We ran RPBE ΔSCF on r2SCAN+rVV10 geometries on a W atom (in Cl4W; bonded to 4 Cl, and to N and Ti of the surface) of reacted WCl6 (split into Cl4W (on N and Ti) and 2 × Cl (on Ti)) on bare TiN(100) (coverage 0.86 per nm²) (remark: not checked against measurements; other products may be lower; less sure for a transition metal in a compound) and found that its work-function-corrected W 4f7/2 binding energy shift vs. W with 6 bonded Cl neighbours in WCl<sub>6</sub> vapour (Φ of the adsorbate-free surface added) is -8.14 eV.
When a W atom (in F5W; bonded to 5 F, and to O of the surface) of the adsorbed product of the step WF6 → WF5* + F* on Ru(0001), with a quarter layer of O in hcp hollows (2×2) (coverage 0.99 per nm²) is calculated with r2SCAN ΔSCF on r2SCAN+rVV10 geometries (remark: not checked against measurements; the product may have lower forms; less sure for a transition metal in a compound), the work-function-corrected W 4f7/2 binding energy shift vs. W with 6 bonded F neighbours in WF<sub>6</sub> vapour (Φ of the adsorbate-free surface added) is -6.09 eV, the W 4f7/2 binding-energy shift excluding final-state relaxation, with the pre-adsorption surface work function added (reference: W bonded to 6 F in gas-phase WF<sub>6</sub>) is -1.70 eV and the final-state (FS) term of the W 4f7/2 CLS (ref. W bound to 6 F in WF<sub>6</sub> gas, adsorbate-free surface WF added) is -4.39 eV.